{"compound": "a-GaZnO (Ga:Zn = 1:1)", "system": "O atom (bonded to 2 Ga and 2 Zn; to 2 Ga and 1 Zn without the defect; 3.11 Å from the defect) at interstitial H (charge +1; as a hydroxyl; nearest metals Zn at 2.2 Å, Zn at 2.5 Å, Ga at 2.7 Å, Zn at 2.7 Å and Ga at 2.8 Å)", "method": "HSE06 on r2SCAN geometries", "remark": "such values missed their lab check; a learned potential made the glass; includes a lasting rearrangement of the glass", "¹⁷O quadrupolar coupling constant C_Q [MHz]": 4.27}
{"compound": "amorphous multicomponent oxide with In, Ga and Zn cations in a mole ratio of 3:1:1", "system": "O atom (bonded to 3 In and 1 Ga at 1.86 to 2.65 Å), non-defective cell, melt-quench realization 6", "method": "LAK on r2SCAN geometries", "remark": "such values missed their lab check; a learned potential made the glass; the sign means little, as η is near 1", "¹⁷O quadrupolar coupling constant C_Q [MHz]": -2.02}